Calculated properties

An ordered monolayer of the alcohol C18H38O (R-OH → RO* + ½ H2, R = octadecyl) on adsorbate-free W(110) surface (coverage 4.04 molecules nm⁻², 2 per surface cell) was studied in rev-vdW-DF2 (remark: this kind of calculation missed its lab check; such tilts were far too large), where its average tail tilt angle from the surface normal equals 45.5 deg.